First-principles data

* FeF3 (space group Fd-3m): r2SCAN+U (remark: not an altermagnet) spin polarisation of a current along its best direction 0.00 %, largest altermagnetic splitting 0.00 eV, mean altermagnetic splitting 0.000 eV
* LuScRuAu (space group P4/nmm): PBEsol volume 18 Å³/atom